{"compound": "gaseous ZnMe(OCH2CF3)", "system": "name: methyl(2,2,2-trifluoroethoxo)zinc", "method": "G0W0@ωB97X-D3(BJ)//ωB97X-D3(BJ)", "remark": "not checked against measurements", "binding energy of occupied level 2 (counted from the highest, with levels of like energy grouped) [eV]": 10.7, "binding energy of occupied level 3 (counted from the highest, with levels of like energy grouped) [eV]": 11.4, "binding energy of occupied level 4 (counted from the highest, with levels of like energy grouped) [eV]": 14.0, "binding energy of occupied level 5 (counted from the highest, with levels of like energy grouped) [eV]": 14.0, "binding energy of occupied level 6 (counted from the highest, with levels of like energy grouped) [eV]": 14.5, "binding energy of occupied level 7 (counted from the highest, with levels of like energy grouped) [eV]": 15.1}